| formula | symmetry | system | theory | result |
|---|---|---|---|---|
| SnGe5 | Imm2 | +2.4% biaxial strain in the (100) plane, other dimensions held | MACE-MPA-0 (machine-learned potential) | energy relative to the unstrained structure 12.43 meV atom⁻¹; mean in-plane normal stress in the tension-positive convention 3.064 GPa |
| Fe<sub>4</sub>AsPCl<sub>2</sub> | P4mm | ferromagnetic order | r²SCAN | mean density of states in a window of roughly ±0.4 eV centred on E<sub>F</sub> 0.522 states/eV per atom; spin polarisation of the electronic states near the Fermi level -9.87 %; highest spin moment of any atom 2.648 Bohr magnetons |